First-principles data

[r2SCAN on r2SCAN+rVV10 geometries] hydrogenated amorphous silicon carbide (SiC:H) with 42% H (modelled as Si40C44H60), reaction Si-Si + H2 → Si-H + H-Si of one molecule with one Si-Si bond, at one 2.28 Å bond picked as typical, with the attacked Si bonded to 2 C and 2 Si, and the leaving Si to 3 C and 1 Si at angles of 103°, 112° and 117° to the bond (remark: not checked against measurements; the glass is a bond-switching model): E(pre-reaction complex) − E(empty glass) − E(free molecule) = 0.20 eV
[rev-vdW-DF2 on r2SCAN+rVV10 geometries] amorphous Si36F8O68 representing fluorosilicate glass (SiOF) with 7 at.% F, reaction Si-F + NH3 → Si-NH2 + HF of one molecule with one Si-F bond, at one typical bond of length 1.58 Å, where the Si under attack is bound to F at 1.58 Å and three O at 1.61, 1.61 and 1.61 Å, and the departing F to 1 Si (remark: not checked against measurements; the glass is a bond-switching model): E(pre-reaction complex) − E(empty glass) − E(free molecule) = -0.52 eV
[r2SCAN+rVV10] BPSG with an atomic ratio B:P:Si = 3:2:14 (modeled as Si28B6P4O75), reaction P-O + NH3 → P-NH2 + H-O of one molecule with one P-O bond, at one 1.58 Å bond picked for a low transition state and for a low product, with the attacked P bonded to 4 O, and the leaving O to 1 P and 1 Si at an angle of 122° to the bond (remark: not checked against measurements; the glass is a bond-switching model; other bonds change too): E(pre-reaction complex) − E(empty glass) − E(free molecule) = -0.98 eV
[PBE0-D3(BJ) on r2SCAN+rVV10 geometries] hydrogenated amorphous silicon carbonitride (SiCN:H) with 21% H (modelled as Si46N32C26H28), reaction Si-H + H2O → Si-OH + H2 of one molecule with one Si-H bond, at one 1.46 Å bond picked as typical, with the attacked Si bonded to 1 H and 3 N, and the leaving H to 1 Si (remark: not checked against measurements; the glass is a bond-switching model; other bonds change too; this glass's gap and easiest reactions may be those of defects): E(pre-reaction complex) − E(empty glass) − E(free molecule) = -0.39 eV
[PBE0-D3(BJ) on r2SCAN+rVV10 geometries] P2O5-SiO2 glass with an atomic ratio Si:P of 8:1 (model composition Si32P4O74), reaction P-O + NH3 → P-NH2 + H-O of one molecule with one P-O bond, one typical scissile bond of 1.57 Å, first coordination shell of the attacked P: 4 O, of the leaving O: 1 P and 1 Si subtending 134° (remark: not checked against measurements; the glass is a bond-switching model): E(pre-reaction complex) − E(empty glass) − E(free molecule) = -0.41 eV
[r2SCAN on r2SCAN+rVV10 geometries] a-SiCN:H with 39 at.% H (modeled as Si36N22C28H54), reaction Si-CH3 + HBr → Si-Br + CH4 of one molecule with one Si-CH3 bond, single site chosen for a low-energy product: bond length 1.87 Å, Si under attack with 2 N and 2 C neighbors, departing C with 3 H and 1 Si neighbors and angles to the bond of 110°, 111° and 113° (remark: not checked against measurements; the glass is a bond-switching model): E(pre-reaction complex) − E(empty glass) − E(free molecule) = 0.63 eV
[r2SCAN on r2SCAN+rVV10 geometries] organosilicate glass (SiCOH) with CH2 as a quarter of its bridges (modelled as Si32C16O48H32), reaction Si-C + HF → Si-F + H-C of one molecule with one Si-C bond, at one 1.85 Å bond picked for a low transition state, with the attacked Si bonded to 2 O and 2 C, and the leaving C to 2 H and 2 Si at angles of 107°, 108° and 120° to the bond (remark: not checked against measurements; the glass is a bond-switching model): E(pre-reaction complex) − E(empty glass) − E(free molecule) = -0.41 eV
[r2SCAN on r2SCAN+rVV10 geometries] Si27C18O45H54 model of organosilicate glass (SiCOH) with a methyl-to-silicon ratio of 2:3, reaction Si-CH3 + H2O → Si-OH + CH4 of one molecule with one Si-CH3 bond, single site chosen for a low-energy product: bond length 1.84 Å, Si under attack with 3 O and 1 C neighbors, departing C with 3 H and 1 Si neighbors and angles to the bond of 107°, 112° and 113° (remark: not checked against measurements; the glass is a bond-switching model): E(pre-reaction complex) − E(empty glass) − E(free molecule) = -0.08 eV
[rev-vdW-DF2 on r2SCAN+rVV10 geometries] borosilicate glass with four B to 15 Si (modelled as Si30B8O72), reaction Si-O + HF → Si-F + H-O of one molecule with one Si-O bond, at one 1.62 Å bond picked for a low transition state, with the attacked Si bonded to 4 O, and the leaving O to 2 Si at an angle of 130° to the bond (remark: not checked against measurements; the glass is a bond-switching model): E(pre-reaction complex) − E(empty glass) − E(free molecule) = -0.39 eV
[rev-vdW-DF2 on r2SCAN+rVV10 geometries] non-crystalline Si3N4, reaction Si-N + H2S → Si-SH + H-N of one molecule with one Si-N bond, breaking one 1.82 Å bond, chosen for its low saddle-point energy, between an attacked Si with 4 N ligands and a leaving N linking 3 Si at 90° and 134° to the bond (remark: not checked against measurements; a learned potential made the glass; other bonds change too; the molecule is no longer intact at the start): E(pre-reaction complex) − E(empty glass) − E(free molecule) = 2.89 eV
[r2SCAN+rVV10] a-Si:H with C_H = 10 at.% (simulation cell: H12Si108), reaction Si-Si + H2 → Si-H + H-Si of one molecule with one Si-Si bond, at one 2.37 Å bond selected for its low-energy transition state, attacked Si coordinated to 4 Si, leaving Si to 4 Si at 84°, 121° and 131° to that bond (remark: not checked against measurements; a learned potential made the glass; some cells of the glass have a lower form): E(pre-reaction complex) − E(empty glass) − E(free molecule) = 0.22 eV
[r2SCAN on r2SCAN+rVV10 geometries] ZrO2 in non-crystalline form, reaction Zr-O + HCl → Zr-Cl + H-O of one molecule with one Zr-O bond, for one 2 Å Zr–O bond chosen for its low-energy transition state, attacked Zr coordinated by 6 O, leaving O by 2 Zr, Zr–O–Zr angle 146° (remark: not checked against measurements; a learned potential made the glass; other bonds change too; the search is unsure in glasses with a metal): E(pre-reaction complex) − E(empty glass) − E(free molecule) = 1.23 eV
[rev-vdW-DF2 on r2SCAN+rVV10 geometries] non-crystalline MgSiO3, reaction Mg-O + HF → Mg-F + H-O of one molecule with one Mg-O bond, at one 3.05 Å bond picked as typical, with the attacked Mg bonded to 5 O, and the leaving O to 2 Si at angles of 77° and 149° to the bond (remark: not checked against measurements; a learned potential made the glass; other bonds change too; the search is unsure in glasses with a metal; counted from a lower form of the glass): E(pre-reaction complex) − E(empty glass) − E(free molecule) = -0.47 eV
[rev-vdW-DF2 on r2SCAN+rVV10 geometries] amorphous SiOCN network in which 11% of the atoms are hydrogen (simulation cell Si40O40N18C10H14), reaction Si-N + HCl → Si-Cl + H-N of one molecule with one Si-N bond, N bound to 3 Si is displaced from Si with 2 O and 2 N ligands, at a single representative 1.81 Å bond forming Si–N–Si angles of 106° and 127° (remark: not checked against measurements; the glass is a bond-switching model): E(pre-reaction complex) − E(empty glass) − E(free molecule) = -0.01 eV
[PBE0-D3(BJ) on r2SCAN+rVV10 geometries] non-crystalline Si2N2O, reaction Si-N + H2 → Si-H + H-N of one molecule with one Si-N bond, breaking one 1.77 Å bond, chosen for its low saddle-point energy, between an attacked Si with 4 N ligands and a leaving N linking 3 Si at 120° and 132° to the bond (remark: not checked against measurements; a learned potential made the glass): E(pre-reaction complex) − E(empty glass) − E(free molecule) = 0.46 eV
[PBE0-D3(BJ) on r2SCAN+rVV10 geometries] Si44O66 model of amorphous SiOₓ with x = 1.5, reaction Si-O + HF → Si-F + H-O of one molecule with one Si-O bond, one typical site, bond length 1.63 Å, attacked Si bound to 3 O and 1 Si, leaving O bound to 2 Si with a bond angle of 146° (remark: not checked against measurements; the glass is a bond-switching model): E(pre-reaction complex) − E(empty glass) − E(free molecule) = -0.33 eV
[r2SCAN+rVV10] densified amorphous SiO2, reaction Si-O + HF → Si-F + H-O of one molecule with one Si-O bond, at one 1.63 Å bond picked as typical, with the attacked Si bonded to 4 O, and the leaving O to 2 Si at an angle of 148° to the bond (remark: not checked against measurements; the glass is a bond-switching model): E(pre-reaction complex) − E(empty glass) − E(free molecule) = 0.63 eV
[r2SCAN on r2SCAN+rVV10 geometries] amorphous SiBCN network in which 8% of the atoms are hydrogen (simulation cell Si28B24N54C8H10), reaction B-N + HF → B-F + H-N of one molecule with one B-N bond, bond selected as typical, B–N distance 1.43 Å, first shell of 3 N for the attacked B and 3 B for the leaving N, B–N–B angles involving the bond 111°, 123° (remark: not checked against measurements; the glass is a bond-switching model; this glass's gap and easiest reactions may be those of defects): E(pre-reaction complex) − E(empty glass) − E(free molecule) = -0.70 eV
[r2SCAN on r2SCAN+rVV10 geometries] carbon-doped oxide (SiCOH) with one CH3 per Si (amorphous Si22C22O33H66 model), reaction Si-O + HBr → Si-Br + H-O of one molecule with one Si-O bond, at one 1.64 Å bond picked for a low transition state, with the attacked Si bonded to O at 1.61, O at 1.64, O at 1.64 and C at 1.84 Å, and the leaving O to 2 Si at an angle of 127° to the bond (remark: not checked against measurements; the glass is a bond-switching model): E(pre-reaction complex) − E(empty glass) − E(free molecule) = -0.24 eV
[PBE0-D3(BJ) on r2SCAN+rVV10 geometries] non-crystalline Hf2Si2O5N2, reaction Si-O + H2O → Si-OH + H-O of one molecule with one Si-O bond, one bond chosen as representative, 1.59 Å long, coordination 3 O + 1 N at the attacked Si and 2 Si at the leaving O, angle at that O 171° (remark: not checked against measurements; a learned potential made the glass; other bonds change too; the search is unsure in glasses with a metal): E(pre-reaction complex) − E(empty glass) − E(free molecule) = -1.67 eV
[r2SCAN on r2SCAN+rVV10 geometries] silicon oxycarbide (amorphous, 9 at% C, 0 at% H, model formula Si42C10O64), reaction Si-C + HF → Si-F + H-C of one molecule with one Si-C bond, scission of one typical 1.89 Å bond, first shell of attacked Si: 2 O + 2 C, of departing C: 4 Si, Si–C–Si angles involving this bond 84°, 103° and 112° (remark: not checked against measurements; the glass is a bond-switching model): E(pre-reaction complex) − E(empty glass) − E(free molecule) = 0.25 eV
[r2SCAN on r2SCAN+rVV10 geometries] non-crystalline Si4O5N2, reaction Si-O + H2O → Si-OH + H-O of one molecule with one Si-O bond, attack on Si bonded to 3 O and 1 N, cleaving one 1.64 Å bond to O that bridges 2 Si at 94°, site chosen for low TS energy (remark: not checked against measurements; a learned potential made the glass): E(pre-reaction complex) − E(empty glass) − E(free molecule) = -0.39 eV
[PBE0-D3(BJ) on r2SCAN+rVV10 geometries] amorphous LaAlO3, reaction La-O + NH3 → La-NH2 + H-O of one molecule with one La-O bond, at one 2.59 Å bond picked as typical, with the attacked La bonded to 7 O, and the leaving O to 1 Al and 3 La at angles of 92°, 99° and 102° to the bond (remark: not checked against measurements; a learned potential made the glass; other bonds change too; the search is unsure in glasses with a metal): E(pre-reaction complex) − E(empty glass) − E(free molecule) = 0.08 eV
[r2SCAN+rVV10] amorphous SiO2 with one OH group to six Si (modelled as Si36O75H6), reaction Si-OH + H2 → Si-H + H2O of one molecule with one Si-OH bond, at one 1.62 Å bond picked for a low transition state, with the attacked Si bonded to 4 O, and the leaving O to 1 H and 1 Si at an angle of 118° to the bond (remark: not checked against measurements; the glass is a bond-switching model): E(pre-reaction complex) − E(empty glass) − E(free molecule) = 0.03 eV